Simulation summary

Task: estimate the a mean-field microkinetic model on optB88-vdW//rev-vdW-DF2 (worse than guessing on published processes) result for rhodium thermal ALD on Rh(111), precursor RhH(CO)<sub>4</sub>, second reactant O<sub>3</sub>, third reactant H<sub>2</sub> (doses: 10 Pa for 2 s then 100 Pa for 10 s then 100 Pa for 10 s, with 5 s purges) (remark: this model missed its lab check; the model has no sink for the precursor's carbon, so any that stays limits growth).
Answer: minimum ALD-window substrate temperature (50–400 °C scanned) 50 °C

Task: estimate the a mean-field microkinetic model on rev-vdW-DF2 (worse than guessing on published processes) result for thermal ALD of Ir on Ir(111) from Ir(acetylacetonate)(CO)<sub>2</sub>, followed by H<sub>2</sub>O (doses: 10 Pa for 2 s then 100 Pa for 10 s, with 5 s purges, acac: acetylacetonate) (remark: this model missed its lab check; the model has no sink for the precursor's carbon, so any that stays limits growth; rests on which adsorbates are assumed to crowd each other; the precursor may go on decomposing, so the real window may end far lower; the film may be impure).
Answer: minimum ALD-window substrate temperature (50–400 °C scanned) 250 °C